{"formula": "CF-type CaAl2O4", "experimental value": "CaAl2O4 (P21/c): linear thermal expansion coefficient 6.5 10⁻⁶/K (273 to 1073 K)", "xc": "r2SCAN, quasi-harmonic to first order", "mean linear thermal expansion coefficient at 300 K from r2SCAN [ppm/K]": 8.1, "linear thermal expansivity α averaged from 300 K to 1000 K using the r2SCAN meta-GGA [ppm/K]": 10.1, "r2SCAN Grüneisen parameter γ at 300 K": 1.58, "constant-volume thermal pressure coefficient at 300 K from the r2SCAN functional [MPa/K]": 4.82, "linear thermal expansion coefficient along the a axis at 300 K (r2SCAN) [ppm/K]": 10.1, "r2SCAN b-axis CTE at 300 K [ppm/K]": 6.8}
{"formula": "TiCoPt (101) surface", "sg": "Cmcm, #63", "xc": "r2SCAN", "work function Φ [eV]": 3.91}
{"formula": "Ti3CSb", "sg": "Cmcm, #63", "xc": "r2SCAN+DMFT at 600 K with a fixed double counting, paramagnetic", "PM-state E_gap (DMFT) [eV]": 0.0, "mass enhancement m*/m from DFT+DMFT": 1.17, "coefficient of the T-linear electronic heat capacity per formula unit in DMFT [mJ/(mol K²)]": 7.1, "largest instantaneous local magnetic moment along one axis from DMFT [μ_B]": 1.60, "maximum single-axis long-lived local moment of the paramagnetic phase from DMFT [μ_B]": 0.09}
{"formula": "Ca4ZrN4", "sg": "P-1", "xc": "r2SCAN+rVV10", "formation energy from the elements [eV atom⁻¹]": -1.37}
{"formula": "α-Co2SiO4", "experimental value": "bulk modulus 148 GPa (olivine, single crystal, 298 K, adiabatic)", "xc": "r2SCAN+U", "compression modulus [GPa]": 148}
{"formula": "YMnFeO5", "sg": "Pbam, #55", "case": "transition: Curie", "xc": "r2SCAN+U fit to orders, Monte Carlo", "Curie temperature from energy mapping [K]": 122}
{"formula": "TiMo3B4", "sg": "Amm2, #38", "xc": "r2SCAN", "rigidity modulus [GPa]": 207, "Young modulus [GPa]": 505}
{"formula": "LiGaS2", "sg": "Pna21, #33", "xc": "r2SCAN", "formation energy from the elements [eV atom⁻¹]": -1.19}
{"formula": "VCo", "sg": "Pm-3m, #221", "xc": "r2SCAN", "compression modulus [GPa]": 209}
{"formula": "Ti3Zn2", "sg": "I4/mmm, #139", "xc": "r2SCAN", "remark": "the magnetic order is undecided", "maximum local moment m_max [μ_B]": 0.72, "magnetization [T]": 0.11, "abs(P(E_F)) [%]": 10, "energy of the lowest non-ferromagnetic order relative to the ferromagnetic state [meV per magnetic atom]": 1}
{"formula": "Lu3HgN", "sg": "Pm-3m, #221", "xc": "r2SCAN", "net magnetic moment μ [μB/atom]": 0.00}
{"formula": "beta-Al2TiO5", "xc": "r2SCAN", "cell volume per atom [Å³ per atom]": 10.2}